{"formula": "BN", "case": "isolated sheet", "xc": "rev-vdW-DF2", "lattice constant a [angstrom]": 2.509, "average distance from each atom to its closest neighbor [angstrom]": 1.449, "separation of the outermost nuclei along the surface normal [angstrom]": 0.000}